Computed values

formula; case; method; remark; Bader charge of the reacting O atom at the transition state [e]; Bader charge of the reacting H atom at the transition state [e]; Bader charge of the reacting Hf atom at the transition state [e]; Bader charge of the reacting N atom at the transition state [e]
amorphous SiO2 with 4.1 OH per nm²; "reaction O-H* + HfCp(NMe2)3 → O-Hf(C5H5)(NMe2)2* + HNMe2 (HfCp(NMe2)3 = (cyclopentadienyl)tris(dimethylamido)hafnium) at a full inhibitor layer of butyltrihydroxysilane (bound by Si(nBu)(OH)3 + H* → SiC4H11O2* + H2O; 2.8 per nm²), 1.45 nm² cell"; r2SCAN+rVV10; "an unconfirmed saddle; one patch of a glass that a learned potential made; the slab has a lower form"; -1.59; 0.49; 2.38; -1.20